First-principles data

At the r²SCAN+rVV10 level, monoclinic (P21/c) HfO2 with Gd on 12.5% and Si on 6.25% of cation sites and compensating vacancies on 3.12% of O sites (zero stress, one Hf26Gd4Si2O62 special quasirandom structure (SQS)) (remark: not checked against measurements) shows a pseudocubic lattice parameter, shortest axis of 5.190 angstrom, an intermediate-length cell edge in the pseudocubic setting of 5.204 angstrom and a longest pseudocubic lattice parameter of 5.318 angstrom.
According to DFT (LDA), P42/nmc-phase HfO2 with 6.25% Si on the cation sublattice, dopants filling neighbouring cation planes one by one, the planes normal to the b axis of the polar phase (no applied stress or strain, modeled with a Hf30Si2O64 cell) (remark: not checked against measurements) has a pseudocubic lattice parameter, shortest axis of 4.993 angstrom, an intermediate-length cell edge in the pseudocubic setting of 5.000 angstrom and a longest pseudocubic lattice parameter of 5.054 angstrom.
According to DFT-r2SCAN, the monoclinic P21/c phase of ZrO2 with 1.56% of the O atoms removed for charge compensation and 6.25% of the cations replaced by Y, layer by layer, in adjacent cation planes normal to the b axis of the ferroelectric phase (no applied stress or strain, modeled with a Zr30Y2O63 cell) has a pseudocubic lattice parameter, shortest axis of 5.174 angstrom, an intermediate-length cell edge in the pseudocubic setting of 5.237 angstrom and a longest pseudocubic lattice parameter of 5.345 angstrom.
According to DFT (LDA), orthorhombic Pbca (antipolar) Hf0.5Zr0.5O2 doped with Sn at a 6.25% cation-site fraction and made O-deficient by uncompensated vacancies on 3.12% of O sites (zero stress, one Hf15Zr15Sn2O62 special quasirandom structure (SQS)) (remark: not checked against measurements) has a pseudocubic lattice parameter, shortest axis of 4.948 angstrom, an intermediate-length cell edge in the pseudocubic setting of 5.041 angstrom and a longest pseudocubic lattice parameter of 5.201 angstrom.